We ran r2SCAN meta-GGA on In2GeTe6 in C2/c, No. 15 and found that its optical dielectric constant calculated with r2SCAN is 11.03.

When Cs7CuPt4Br8Cl16 in Cmm2, No. 35 is calculated with HSEsol, the enthalpy of formation is -1.23 eV atom⁻¹.

When SrLu2S4 in Pnma, No. 62 is calculated with HSE06 hybrid DFT, the calculated energy gap is 2.66 eV.

We ran r2SCAN+rVV10 on a SrIn2P2(10-11) slab in P63/mmc, No. 194 (remark: may be polar) and found that its specific surface energy is 0.95 J/m2.

We ran r2SCAN meta-GGA on CuGa35N36 in P3m1, No. 156 and found that its maximum local magnetic moment is 0.73 μ_B and its saturation magnetisation μ_0M_s is 0.00 T.

When Ag2CdGeTe2Se2 in C2, No. 5 is calculated with r2SCAN+rVV10, the D_calc is 5.91 g/cc, the formation energy with respect to competing phases is 33 meV per atom and the energy of cohesion is 3.00 eV atom⁻¹.

When a CsWS3(1 0 1) slab in Immm, No. 71 is calculated with r2SCAN+rVV10, the specific surface energy is 0.16 J/m2.

When LiMg4RhF12 in I41md, No. 109 is calculated with r2SCAN meta-GGA, the bulk modulus B is 93 GPa.

When an Ir3Sn7(2 1 1) slab in Im-3m, No. 229 is calculated with DFT-LDA, the E_vac − E_F is 4.46 eV.

We ran r2SCAN meta-GGA on a LuScAs2(10-14) slab in R-3m, No. 166 and found that its specific surface energy is 0.76 J/m2.

When BaCe4O6 in Cmcm, No. 63 is calculated with r2SCAN meta-GGA, the enthalpy of formation is -3.26 eV atom⁻¹.

When Li2MgB4C4 in P21/m, No. 11 is calculated with HSE06 hybrid DFT, the calculated E_g^dir is 1.38 eV.

When PaCo3 in P63/mmc is calculated with r2SCAN meta-GGA, the magnetization M is 0.43 Bohr magnetons per atom.

We ran r2SCAN meta-GGA on an Ag3Sn5P6(2 1 1) slab in I-43m, No. 217 (remark: perhaps lowered by a distortion) and found that its specific surface energy is 0.75 J/m2.

When a neutral V_O center in LiCrSiO4 in Pnma, No. 62 (O-rich regime) is calculated with r2SCAN+U, the ΔE_f is 5.91 eV.

We ran r2SCAN meta-GGA on BaSc2OTe2 in P4/mmm (remark: the magnetic order is undecided) and found that its magnetization M is 0.00 Bohr magnetons per atom.

When PoS2 in P-3m1, No. 164 is calculated with rev-vdW-DF2, the enthalpy of formation is -0.08 eV atom⁻¹.

We ran r2SCAN meta-GGA on Sc3Zr7Mo2N12 in C2/m, No. 12 and found that its elastic shear modulus is 157 GPa and its Young's modulus E is 391 GPa.

We ran r2SCAN meta-GGA on a NbNi6As(1 0 0) slab in Pm-3m, No. 221 (non-spin-polarized) and found that its specific surface energy is 1.83 J/m2.

We ran r2SCAN+rVV10 on Na3Ba4AgTe3SeF4 in Cm, No. 8 and found that its magnetization M is 0.00 Bohr magnetons per atom.

We ran r2SCAN+U on V13O33 in Cm, No. 8 (remark: the magnetic order is undecided) and found that its maximum local magnetic moment is 0.63 μ_B, its saturation magnetisation μ_0M_s is 0.02 T and its energetic preference for ferromagnetism over the lowest-lying alternative ordering is 0.0 meV per magnetic atom.

When Pd4Ga3Sn in P21, No. 4 is calculated with r2SCAN meta-GGA, the enthalpy of formation is -0.58 eV atom⁻¹.

We ran HSE06+D3 on ordered Mg0.75Cd0.25Te0.75S0.25 in R3m, No. 160 and found that its magnetization M is 0.00 Bohr magnetons per atom.

When Zr7O2N6 in P63/mmc is calculated with r2SCAN meta-GGA, the mean atomic volume is 12.2 Å3/atom.

When WMoTeSe3 in Cm is calculated with HSE06 hybrid DFT, the enthalpy of formation is -0.56 eV atom⁻¹.

We ran r2SCAN meta-GGA on NaCaPd6 in P63/mmc (remark: the magnetic order is undecided) and found that its magnetization M is 0.09 Bohr magnetons per atom.

When aluminum(III) oxide (Al2O3) in Imma, No. 74 is calculated with HSE06 hybrid DFT, the D_calc is 3.66 g/cc and the formation energy with respect to competing phases is 38 meV per atom. Experiment gives Al2O3 (sapphire, R-3c) a density of 3.98 g/cm³ (293 K).

When Cu7O8 in C2/m, No. 12 is calculated with r2SCAN+U+rVV10, the D_calc is 6.02 g/cc, the formation energy with respect to competing phases is 71 meV per atom and the electronic density of states at the Fermi level N(E_F) is 0.13 per eV per atom.

When magnesium diarsenate (Mg2As2O7) in C2/c, No. 15 is calculated with r2SCAN meta-GGA, the D_calc is 3.83 g/cc and the energy of cohesion is 4.69 eV atom⁻¹. In the lab, Mg2As2O7 (thortveitite type, C2/m) shows a density of 4.004 g/cm³ (X-ray density).

When a H_i center in hafnium oxysulfide (HfOS) in P4/nmm, No. 129 is calculated with the study of a defect (r2SCAN+rVV10, against HSE06's band edges), the defect formation energy at mid-gap under the most favorable growth conditions is 2.11 eV.

We ran r2SCAN meta-GGA on Ti3Se2S2 in C2/m, No. 12 (remark: the magnetic order is undecided) and found that its magnetization M is 0.09 Bohr magnetons per atom.

We ran r2SCAN meta-GGA on Y2Zr4C3N3 in P-3m1, No. 164 and found that its magnetization M is 0.00 Bohr magnetons per atom.